According to HSE06, Sb_{Al} in aluminium nitride has a minimum Sb–N interatomic distance in charge state +2 of 1.96 Å, a Sb dopant offset from the lattice site at q = +2 of 0.01 Å, a minimum Sb–N interatomic distance in charge state 0 of 2.06 Å, a Sb dopant offset from the lattice site at q = 0 of 0.05 Å, a minimum Sb–N interatomic distance in charge state -1 of 2.10 Å and a Sb dopant offset from the lattice site at q = -1 of 0.25 Å.
At the r²SCAN level, Sb_{Ta} in anosovite-type tritantalum pentanitride (on the 8f site with 6 N neighbours at a mean 2.09 Å) shows a minimum Sb–N interatomic distance in charge state 0 of 2.00 Å and a Sb dopant offset from the lattice site at q = 0 of 0.05 Å.
At the r²SCAN level, Sb_{Al} in gallium aluminum nitride GaAl7N8 (space group No. 8) (an ordered alloy, on the 4b site with 4 N neighbours at a mean 1.89 Å) shows a minimum Sb–N interatomic distance in charge state +2 of 1.97 Å, a Sb dopant offset from the lattice site at q = +2 of 0.01 Å, a minimum Sb–N interatomic distance in charge state 0 of 2.07 Å, a Sb dopant offset from the lattice site at q = 0 of 0.08 Å, a minimum Sb–N interatomic distance in charge state -1 of 2.11 Å and a Sb dopant offset from the lattice site at q = -1 of 0.27 Å.